{"formula": "ZnHgS2", "sg": "P-4m2, no. 115", "case": "using the CdHgS2 cell parameters", "xc": "PBEsol", "mean NN distance [angstrom]": 2.494, "mean Zn-site bond distance (CN = 4) [angstrom]": 2.447}
{"formula": "Sc2AlIn3N6", "sg": "C2/m, no. 12", "case": "applied [100]–[010] shear of +2.25%", "xc": "r2SCAN", "mean NN distance [angstrom]": 2.179, "shortest Sc–neighbor distance in the first coordination shell [angstrom]": 2.212, "longest Sc–neighbour distance in the first coordination sphere [angstrom]": 2.272}
{"formula": "PbZn4S4Se", "sg": "R3m, no. 160", "case": "using the CdZn4S4Se cell parameters", "xc": "PBEsol", "mean NN distance [angstrom]": 2.339, "mean Pb-site bond distance (CN = 4) [angstrom]": 2.728}
{"formula": "Ga3AlP2As2", "sg": "Amm2", "case": "+2.4% uniaxial strain along [010], other dimensions held", "xc": "PBE", "mean NN distance [angstrom]": 2.434, "shortest Al–neighbor distance in the first coordination shell [angstrom]": 2.406, "longest Al–neighbour distance in the first coordination sphere [angstrom]": 2.488}
{"formula": "Pt2NiCuAl5", "sg": "P3m1, no. 156", "case": "uniaxial ε_[0001] = +1.5%, ε_⊥ = 0", "xc": "PBEsol", "mean NN distance [angstrom]": 2.477, "shortest Ni–neighbor distance in the first coordination shell [angstrom]": 2.406, "longest Ni–neighbour distance in the first coordination sphere [angstrom]": 2.978}
{"formula": "NbSeTe", "sg": "P3m1, no. 156", "case": "ε_biax = +2.25% in the (0001) plane, all other strains zero", "xc": "PBE+D3(BJ)", "mean NN distance [angstrom]": 2.688, "shortest Nb–neighbor distance in the first coordination shell [angstrom]": 2.604, "longest Nb–neighbour distance in the first coordination sphere [angstrom]": 2.810}
{"formula": "Ni3Sn2Sb2", "sg": "Cm, no. 8", "case": "ε_biax = -2.4% in the (001) plane, all other strains zero", "xc": "PBEsol", "mean NN distance [angstrom]": 2.520, "shortest Ni–neighbor distance in the first coordination shell [angstrom]": 2.451, "longest Ni–neighbour distance in the first coordination sphere [angstrom]": 2.783}
{"formula": "TiMoS4", "sg": "P-6m2, no. 187", "case": "using the WMoS4 cell parameters", "xc": "PBE+D3(BJ)", "mean NN distance [angstrom]": 2.393, "mean Ti-site bond distance (CN = 6) [angstrom]": 2.388}
{"formula": "K3TaNb2O9", "sg": "P4/mmm, no. 123", "case": "applied [001]–[110] shear of +1.12%", "xc": "PBEsol", "mean NN distance [angstrom]": 2.119, "shortest Nb–neighbor distance in the first coordination shell [angstrom]": 1.907, "longest Nb–neighbour distance in the first coordination sphere [angstrom]": 2.084}
{"formula": "La5Sn3", "sg": "P6_3/mcm, no. 193", "case": "using the Th5Sn3 cell parameters", "xc": "r2SCAN", "mean NN distance [angstrom]": 3.227, "mean distance between the La site and its first-shell neighbors [angstrom]": 3.349}
{"formula": "NaRb3H4", "sg": "Pmmm, no. 47", "case": "uniaxial ε_[010] = +1%, ε_⊥ = 0", "xc": "PBE", "mean NN distance [angstrom]": 2.791, "shortest Rb–neighbor distance in the first coordination shell [angstrom]": 2.806, "longest Rb–neighbour distance in the first coordination sphere [angstrom]": 3.093}
{"formula": "manganese dioxide", "sg": "P4_2nm, no. 102", "case": "ε_biax = -3% in the (001) plane, all other strains zero", "xc": "PBE", "mean NN distance [angstrom]": 1.845, "shortest Mn–neighbor distance in the first coordination shell [angstrom]": 1.845, "longest Mn–neighbour distance in the first coordination sphere [angstrom]": 1.880}
{"formula": "CsCl-type CaTl", "xc": "PBEsol", "mean NN distance [angstrom]": 3.311, "lattice constant a [angstrom]": 3.823, "mean Tl-site bond distance (CN = 8) [angstrom]": 3.311, "expt.": "a = 3.847 Å (CsCl type)"}
{"formula": "ZrNbN2", "sg": "P-6m2, no. 187", "case": "uniaxial ε_[11-20] = +3.6%, ε_⊥ = 0", "xc": "PBE", "mean NN distance [angstrom]": 2.235, "shortest Zr–neighbor distance in the first coordination shell [angstrom]": 2.294, "longest Zr–neighbour distance in the first coordination sphere [angstrom]": 2.327}
{"formula": "TaSiCSn", "sg": "Pmm2", "case": "-1.5% uniaxial strain along [001], other dimensions held", "xc": "PBE", "mean NN distance [angstrom]": 2.131, "shortest Ta–neighbor distance in the first coordination shell [angstrom]": 2.679, "longest Ta–neighbour distance in the first coordination sphere [angstrom]": 3.101}
{"formula": "Li2BC2", "sg": "I4/mmm, no. 139", "case": "using the Ga2BC2 cell parameters", "xc": "PBEsol", "mean NN distance [angstrom]": 1.655, "mean Li-site bond distance (CN = 5) [angstrom]": 2.259}
{"formula": "51R-SiC", "sg": "R3m", "case": "+1.6% biaxial strain in the (0001) plane, other dimensions held", "xc": "PBE", "mean NN distance [angstrom]": 1.907, "shortest Si–neighbor distance in the first coordination shell [angstrom]": 1.904, "longest Si–neighbour distance in the first coordination sphere [angstrom]": 1.921}
{"formula": "CaCu2O2", "sg": "I4_1/amd, no. 141", "case": "using the SrCu2O2 cell parameters", "xc": "PBE", "mean NN distance [angstrom]": 1.996, "mean Ca-site bond distance (CN = 6) [angstrom]": 2.655}
{"formula": "ZrMg", "sg": "P4/mmm, no. 123", "case": "using the PdMg cell parameters", "xc": "PBEsol", "mean NN distance [angstrom]": 2.727, "mean Zr-site bond distance (CN = 14) [angstrom]": 2.906}
{"formula": "Sn2WCrS8", "case": "2D slab, in-plane ε_xx = ε_yy = +1.5%", "xc": "PBEsol", "mean NN distance [angstrom]": 2.285, "distance between the outermost atomic planes [angstrom]": 8.889, "shortest Sn–neighbor distance in the first coordination shell [angstrom]": 2.500, "longest Sn–neighbour distance in the first coordination sphere [angstrom]": 2.524}
{"formula": "hafnium diselenide", "case": "2D slab, using the HfS2 cell parameters", "xc": "PBE", "mean NN distance [angstrom]": 2.663, "distance between the outermost atomic planes [angstrom]": 3.255, "mean Se-site bond distance (CN = 3) [angstrom]": 2.663}
{"formula": "TiS2", "sg": "P-3m1", "case": "+3% biaxial strain in the (0001) plane, other dimensions held", "xc": "PBE+D3(BJ)", "mean NN distance [angstrom]": 2.433, "shortest Ti–neighbor distance in the first coordination shell [angstrom]": 2.433, "longest Ti–neighbour distance in the first coordination sphere [angstrom]": 2.433}
{"formula": "AuCu2I3", "sg": "P3m1, no. 156", "case": "uniaxial ε_[11-20] = +2.4%, ε_⊥ = 0", "xc": "PBEsol", "mean NN distance [angstrom]": 2.626, "shortest I–neighbor distance in the first coordination shell [angstrom]": 2.594, "longest I–neighbour distance in the first coordination sphere [angstrom]": 2.804}
{"formula": "GaSbBr", "sg": "P-3m1, no. 164", "case": "using the GaSbI cell parameters", "xc": "PBE+D3(BJ)", "mean NN distance [angstrom]": 2.876, "mean Br-site bond distance (CN = 3) [angstrom]": 3.085}
{"formula": "Cr3Ru3P2", "sg": "Pm, no. 6", "case": "ε_biax = +2% in the (010) plane, all other strains zero", "xc": "PBEsol", "mean NN distance [angstrom]": 2.362, "shortest Cr–neighbor distance in the first coordination shell [angstrom]": 2.303, "longest Cr–neighbour distance in the first coordination sphere [angstrom]": 2.953}
{"formula": "Y3Sc2Ga3N8", "sg": "Cm", "case": "on the lattice of Y3Sc2In3N8", "xc": "r2SCAN", "mean NN distance [angstrom]": 2.116, "mean Ga-site bond distance (CN = 6) [angstrom]": 2.343}
{"formula": "HfTi5N6", "sg": "C2/m, no. 12", "case": "uniaxial ε_[100] = +1.6%, ε_⊥ = 0", "xc": "PBEsol", "mean NN distance [angstrom]": 2.098, "shortest N–neighbor distance in the first coordination shell [angstrom]": 2.068, "longest N–neighbour distance in the first coordination sphere [angstrom]": 2.190}
{"formula": "Ag3NaS2", "sg": "Ibam", "case": "on the lattice of Ag3CuS2", "xc": "PBEsol", "mean NN distance [angstrom]": 2.288, "mean Na-site bond distance (CN = 4) [angstrom]": 2.472}
{"formula": "Pt3Fe2Ni5", "sg": "P4/mmm, no. 123", "case": "using the Mn3Fe2Ni5 cell parameters", "xc": "PBE", "mean NN distance [angstrom]": 2.476, "mean Pt-site bond distance (CN = 14) [angstrom]": 2.713}
{"formula": "Hf3ZrO8", "sg": "P-42m, no. 111", "case": "uniaxial ε_[001] = +1%, ε_⊥ = 0", "xc": "PBE", "mean NN distance [angstrom]": 2.060, "shortest O–neighbor distance in the first coordination shell [angstrom]": 2.054, "longest O–neighbour distance in the first coordination sphere [angstrom]": 2.081}
{"formula": "Mn2AsCl", "sg": "P4mm, no. 99", "case": "applied [110]–[001] shear of +1.5%", "xc": "rev-vdW-DF2", "mean NN distance [angstrom]": 2.425, "shortest As–neighbor distance in the first coordination shell [angstrom]": 2.452, "longest As–neighbour distance in the first coordination sphere [angstrom]": 2.455}
{"formula": "Pb2Ge3C5", "sg": "C2, no. 5", "case": "using the Pb2Si3C5 cell parameters", "xc": "PBE", "mean NN distance [angstrom]": 1.995, "mean Ge-site bond distance (CN = 4) [angstrom]": 1.952}